DFT results

| Crystal | Symmetry | Case | Functional | Remark | Result | measured |
|---|---|---|---|---|---|---|
| MnP-type nickel germanide | - | (010)-oriented surface, 6.9 Å thick | MACE-MPA-0 (machine-learned potential) | - | specific surface energy 1.34 J m-2 | - |
| PbSnGe₂Se₄ | Pm | - | HSE06@PBE | - | theoretical band gap 1.17 eV | - |
| Ti₂SiGe₃ | P2/c | (001)-oriented surface, 8.7 Å thick | PBE | - | electron work function 3.91 eV | - |
| In2PSb | R3m | (11-20) surface, 8.9 Å film | PBEsol | doubtful: it includes the strain energy of another functional's geometry | specific surface energy 0.46 J m-2 | - |
| SnGe₃SSe₃ | R3m | two-dimensional structure, 1-layer-thick film | rev-vdW-DF2 | - | mean nearest-neighbour (NN) spacing 2.612 Å; thickness between the outermost atoms 13.24 Å; cell length a 3.792 Å | - |
| PdCoGe₂ | Pmn2₁ | - | PBEsol | - | formation enthalpy -0.34 eV atom⁻¹ | - |
| TiZrSi₂ | Pmn2₁ | - | PBEsol | - | volume per atom 15.9 Å³ per atom | - |
| barium antimonate | P-31m | (11-20)-oriented surface, 8.1 Å thick | r2SCAN | - | specific surface energy 1.20 J m-2 | - |
| SnRh₂Ir | I4/mmm | (100)-oriented surface, 7.9 Å thick | r2SCAN | - | theoretical band gap 0.00 eV | - |
| MgTa2O6 | P42/mnm | - | PBE | doubtful: it includes the strain energy of another functional's geometry | formation enthalpy -2.89 eV atom⁻¹ | - |
| ZnMg₃O₄ | P-42m | neutral Zn monovacancy (V_{Zn}), (001)-oriented, in-plane biaxial strain of -1%, supercell size 32 atoms | PBE | - | total spin moment per cell 2 Bohr magnetons; maximum site-projected spin moment 0.304 Bohr magnetons | - |
| Si₂CGe | R3m | (11-20)-oriented surface, 10.0 Å thick | PBE+D3(BJ) | doubtful | electronic density of states near the Fermi level (within about 0.2 eV) 0.320 states/eV per atom | - |
| Al₅Zn₃ | P2/m | Sn-for-Zn substitution (Sn_{Zn}) (next to 8 Al and 4 Zn), 1-in-12 replacement | r2SCAN | doubtful | substitution energy 1.01 eV | - |
| ZrLuSb | I4/mmm | (100)-oriented surface, 6.4 Å thick | r2SCAN | - | electron work function 3.55 eV | - |
| Ge₂CO₂ | I-4m2 | two-dimensional structure, 5-layer | r2SCAN+D3(BJ) | - | theoretical band gap 2.02 eV | - |
| matlockite-type PbFBr | - | (100)-oriented surface, 8.3 Å thick | HSE06@PBE | - | ionization potential 7.13 eV | - |
| wurtzite ZnO | P63mc | (10-10) surface, 5.7 Å film | r2SCAN | - | specific surface energy 1.04 J m-2 | - |
| Mo₃TiS₄Te₄ | P3m1 | neutral Mo monovacancy (V_{Mo}) (next to 3 S and 3 Te), 36 atoms per supercell | PBE+D3(BJ) | - | average outward displacement of the defect's nearest neighbors 0.004 Å; largest host-atom relaxation distance 0.219 Å | - |
| platinum diarsenide | C2/m | (001)-oriented surface, 16.6 Å thick | optB88-vdW | - | electron work function 4.66 eV | - |
| strontium chloride | Pnnm | (100)-oriented surface, 9.9 Å thick | HSE06@PBE | - | theoretical band gap 6.35 eV | bulk SrCl2 (Fm-3m): band gap 7.5 eV |
| InScN₂ | C2/m | - | PBEsol | - | theoretical band gap 1.44 eV | - |
| PtSrAs | P6₃/mmc | - | revPBE | doubtful: it includes the strain energy of another functional's geometry | formation enthalpy -1.02 eV atom⁻¹ | - |
| CSi₅ | C2/m | - | PBE | - | formation enthalpy 0.21 eV atom⁻¹ | - |
| SnSi₃C₄ | P3m1 | neutral Sn monovacancy (V_{Sn}), 32-atom supercell, elemental reference states | r2SCAN | doubtful: it includes the strain energy of another functional's geometry | energy of formation 4.17 eV | - |
| Zn₆S₅Se | P3m1 | As-for-S substitution (As_{S}) (site 4 of 5), 1-in-15 replacement | PET-MAD-S 1.6 (machine-learned potential) | - | substitution energy 2.50 eV | - |
| CaLiP | P-62m | (10-10)-oriented surface, 6.0 Å thick | LDA | - | ionization potential 3.29 eV | - |
| rutile stannic oxide | - | - | PBEsol | doubtful: it includes the strain energy of another functional's geometry | formation enthalpy -1.82 eV atom⁻¹ | formation enthalpy -138.8 kcal/mol (rutile) |
| TiNbSi4 | F222 | Zr substituting for Ti, 25% Zr | LDA | - | cell length a 4.789 Å; unit-cell edge length b 8.253 Å; c-axis lattice parameter 8.574 Å; mean distance between the dopant and its 14 nearest neighbours 2.863 Å; lattice volume change on a per-atom basis 2.055 % | - |
| In₅P₂As₃ | R3m | (11-20)-oriented surface, 6.5 Å thick | PET-MAD-S 1.6+D3(BJ) (machine-learned potential) | - | specific surface energy 0.80 J m-2 | - |
| Al₃InN₄ | P3m1 | (11-20)-oriented surface, 4.8 Å thick | r2SCAN | - | ionization potential 5.33 eV | - |
| chromium silicon telluride | R-3 | - | rev-vdW-DF2 | doubtful: the result may have an error that comes from the set-up or the analysis | hole effective mass (harmonic mean over directions) 0.363 m0 | - |
| AlGaP₂ | P3m1 | (11-20)-oriented surface, 7.7 Å thick | LDA | - | conduction band minimum below the vacuum level 4.00 eV | - |